Calculated properties

[r²SCAN+D4] α-As: shear modulus G = 26 GPa, Young's modulus = 64 GPa [measured: Young's modulus = 39 GPa]
[PBEsol, with HSE06's band energies] Zn₂SnSiP₄ (I4̄, tetragonal): hole weighted mobility μ_w = 120 cm2/V·s, in-plane hole mobility (ab plane of a tetragonal, trigonal or hexagonal crystal) = 230 cm2/V·s
[hybrid DFT (HSE06)] Cs2SnF6 (P-3m1): ΔH_f = -2.86 eV per atom
[r²SCAN+D4] AlGeTe₃ (P3̄1m, trigonal): ΔH_f = -0.30 eV per atom
[DFT (r2SCAN)] Ag₄Zn₃ (107) (I4/mmm, tetragonal): vacuum work function = 4.61 eV
[r²SCAN+DMFT at 600 K with a fixed double counting] V2Mn3Al (Cmmm) (remark: with mostly assumed scattering): paramagnetic DMFT electronic thermal conductivity at 600 K = 10.4 W m-1 K-1
[r²SCAN+U, with HSE06's ε∞] MgFeCr4O8 (F-43m): static ε_r = 11.3
[DFT (r2SCAN)] Lu3Au3Bi4 (I-43d), (411) surface (remark: may be polar): γ_surf = 0.76 J/m²
[Meep, on r²SCAN] Mg₂B (P3̄m1, trigonal): contrast for dense lines and spaces on the mask = 98.0 %, mask-induced best-focus difference between two pitches = 6.8 nm
[HSE06+D3] Ag₂InAlSe₄ (I4̄, tetragonal): calculated energy gap = 1.70 eV
[HSE06+D3] Cu₂ZnSiTe₄ (I4̄2m, tetragonal): calculated direct band gap = 1.30 eV, ρ_calc = 5.95 g/cm3, energy above the convex hull of competing phases = -7 meV atom⁻¹ [measured: band gap = 1.47 eV (tetragonal), density = 5.77 g/cm³ (stannite, 300 K, X-ray)]
[r²SCAN+rVV10] Al₂Te₂Se (Imm2, orthorhombic): bulk modulus B_0 = 30 GPa
[Boltzmann equation in r²SCAN+U] delafossite CuFeO₂ (R3̄m, rhombohedral): wave-like tunneling fraction of the lattice thermal conductivity at 300 K from the Boltzmann transport equation with r2SCAN+U = 0.74 %, average phonon linewidth-to-frequency ratio at 300 K from the Boltzmann transport equation with r2SCAN+U = 2.03 %
[DFT (r2SCAN)] V₆Mo₅Al (Immm, orthorhombic): average volume per atom = 14.3 Å3/atom
[DFT (r2SCAN)] Ca2RhZn6 (R-3m): shear modulus G = 32 GPa, Young's modulus = 84 GPa
[DFT (r2SCAN)] HfNbSn (Cmce, orthorhombic): ρ_calc = 10.36 g/cm3, energy above the convex hull of competing phases = -3 meV atom⁻¹, cohesive energy of the solid = 5.70 eV per atom, DOS at E_F = 0.43 per eV per atom
[r²SCAN+rVV10] Mg₃Te₂Se (331̄) (Cc, monoclinic): γ_surf = 0.51 J/m²
[rev-vdW-DF2] Ba₂RhCu (P6₃/mmc, hexagonal): magnetization M = 0.00 μ_B/atom
[r²SCAN+rVV10] Bi2GeTe4 (R3m): bulk modulus B_0 = 31 GPa
[r²SCAN, harmonic] In₅P₃Te₃ (Pmm2, orthorhombic): r2SCAN wavenumber of the lowest Γ-point optical phonon (negative when imaginary) = 27 cm^-1, r2SCAN maximum zone-center phonon frequency without the nonanalytic correction = 330 cm^-1, lowest cell-doubling phonon frequency (r2SCAN, negative if imaginary) = 17 cm^-1, largest imaginary phonon frequency (r2SCAN, given as negative, 0 if none) = 0 cm^-1, upper limit of the r2SCAN phonon spectrum = 331 cm^-1, average phonon frequency ⟨ω⟩ calculated with r2SCAN = 156 cm^-1
[AMSET without the carriers' screening of phonons (r²SCAN's bands fitted to HSE06's, with spin-orbit coupling)] β-Ga₂O₃: POP share of the total electron scattering rate at 900 K (pure crystal) = 98 %, n-type power factor anisotropy at 900 K (AMSET, best-axis peak over worst-axis value at the same doping) = 1.0, n-type PF_max at 900 K (AMSET, best axis) = 2.6 μW/(cm K²), electrical conductivity at an electron concentration of 10¹⁹ cm⁻³ and 900 K (AMSET) = 25 S/cm, μ_n from AMSET at 900 K and 10¹⁹ electrons/cm³ = 16 cm2/V·s
[DFT (r2SCAN)] CdZnGe₂As₄ (I4̄, tetragonal): shear modulus G = 37 GPa, Young's modulus = 93 GPa
[hybrid DFT (HSE06)] Nd₂Te₄O₁₁ (C2/c, monoclinic): ρ_calc = 6.07 g/cm3, energy above the convex hull of competing phases = -11 meV atom⁻¹
[r²SCAN+rVV10] Sr₂TeCl₂ (P3̄m1, trigonal): bulk modulus B_0 = 38 GPa